We ran r²SCAN-D4//rev-vdW-DF2 on the sublimation 1/2 Al2(C8H15N2)2(Et)4(s) → AlC12H25N2(g) (C8H15N2 has SMILES CCC(C)N=C1CCC[N-]1) (2 formula units per primitive cell of the P21/c molecular crystal) (remark: the same calculation in rev-vdW-DF2 missed its lab check on differences between like compounds) and found that its sublimation enthalpy at 298 K is 125.9 kJ/mol.
We ran PBE0-D4//rev-vdW-DF2 on solid Os(C6H8)(C6H6) (C6H8 has SMILES C1=CCCC=C1) (molecular crystal, P212121 symmetry, 4 formula units per primitive cell, putative structure isotypic with the Ru analogue) (remark: the same calculation in rev-vdW-DF2 missed its lab check on differences between like compounds) and found that its sublimation enthalpy at 298 K is 87.2 kJ/mol.